Ti₂Co₅GaB₂ (space group #127)
functional: r2SCAN
shear modulus: 128 GPa
tensile modulus: 323 GPa

Hf₈C₂O(111) (space group #12)
functional: r2SCAN
vacuum work function: 3.4 eV

TbWB₄ (space group #55)
functional: r2SCAN
volume: 11 Å³/atom

HoAu₃(NO₂)₄(NO₃)₁₆(011̄) (space group #2)
functional: r2SCAN+rVV10
remark: may be polar
surface energy per unit area: 0.4 J m⁻²

Sr₆ScGa(BO₃)₆ (space group #148)
functional: DD-r2SCANH with spin-orbit coupling
theoretical energy band gap: 8.5 eV

Sc₂NiIn₂Sn₄(110) (space group #65), no spin
functional: r2SCAN+rVV10
surface energy per unit area: 1.1 J m⁻²

Mg₇ZnNi₁₆O₃₂ (space group #121)
functional: r2SCAN+U
volume: 10 Å³/atom

NiZnGa4 (space group I4/mcm)
functional: PBEsol
heat of formation: -0.2 eV per atom

Sc₂Ir₃Al (space group #164)
functional: r2SCAN
bulk modulus: 201 GPa

Lu2Hf2O7 (space group C2/m), interstitial Zn
functional: r2SCAN, against HSE06's band edges
donor transition level below the conduction band minimum: 1.93 eV
acceptor transition level relative to the valence band maximum: 5.08 eV
deepest defect level measured from the nearest band edge: 1.93 eV

Sc4SeS5 (space group C2/m), Se on Sc's site
functional: the study of a defect in HSE06 (in r2SCAN's lattice)
HSE06 donor charge transition level below the conduction band minimum: 0.56 eV
E_A − E_VBM of the defect (HSE06): 0.47 eV
depth of the deepest CTL from the closest band edge (HSE06 hybrid functional): 0.47 eV

Ga₄SnSb₂Te (space group #121), Mgᵢ
functional: r2SCAN+rVV10
remark: with one Ga atom pushed out of its site, with the framework broken
interstitial magnesium binding energy: -0.99 eV

SrAu5 (space group P6/mmm)
functional: r2SCAN+rVV10
shear modulus: 31 GPa
tensile modulus: 85 GPa

Zr6FeAl2 (space group P-62m), (10-10) surface
functional: r2SCAN+rVV10
vacuum work function: 4.0 eV

Al₃SiCN₃ (space group #156)
functional: HSE06
theoretical energy band gap: 4.8 eV

SnGe₂O₆ (space group #72)
functional: HSE06
theoretical energy band gap: 4.6 eV